Computed values

Crystal & System & Theory & Remark & Result \\
\hline
near-interface Ga dangling bond (N3 backbonds) + NH$_2$, SiO$_2$ on polar GaN & 0.6 Å inside GaN from interface 1, SiO$_2$/GaN on the (0001) Ga face & r²SCAN & one site in one model; the site was built around H, so may be tight; a lower structure may be missing; the passivant also bonds to other atoms; its depth differs with its charge; not checked against measurements & energy of the passivation reaction with N$_2$ and H$_2$ molecules as atom reservoirs, Fermi level at the mid-gap of GaN, exothermic < 0 -1.25 eV; passivation ΔE (exothermic negative) for reaction with NH$_3$ giving off 1/2 H$_2$, Fermi level at gap center of GaN -0.26 eV \\
interfacial O-vacancy–NH complex at the amorphous Al$_2$O$_3$/β-Ga$_2$O$_3$(-201) interface & 1.1 Å inside β-phase Ga$_2$O$_3$ from interface #1 & HSE06 & one site in one model; not checked against measurements & passivation reaction energy (negative if exothermic) exchanging atoms with N2 molecules and H2 molecules (Fermi level at mid-gap of β-Ga2O3) -1.09 eV; passivation reaction energy (negative if exothermic) from NH3, releasing H2 (Fermi level at mid-gap of β-Ga2O3) 0.03 eV \\
Ge_2O≡Ge• dangling bond with added NH$_2$, near the GeO$_2$/Ge(001) interface & Ge side of interface 1, d = 0.8 Å & HISS & one site in one model; the site was built around H, so may be tight; a lower structure may be missing; the passivant also bonds to other atoms; its depth differs with its charge; not checked against measurements & E$_{pass}$ with N$_2$ and H$_2$ molecules, E$_F$ at midgap of Ge, negative means exothermic -2.05 eV; ΔE$_{pass}$ (from NH$_3$, 1/2 H$_2$ released, E$_F$ at Ge midgap, negative if exothermic) -0.82 eV \\
V_O+NH defect near the interface of a-HfO$_2$ on single-layer WS$_2$ & within non-crystalline HfO$_2$, 1.1 Å from interface no. 1 & HISS & one site in one model; the defect moves or rebonds away from this site; a lower structure may be missing; not checked against measurements & passivation reaction energy (negative if exothermic) exchanging atoms with N2 molecules and H2 molecules (Fermi level at mid-gap of monolayer WS2) 1.13 eV; passivation reaction energy (negative if exothermic) from NH3, releasing H2 (Fermi level at mid-gap of monolayer WS2) 2.36 eV \\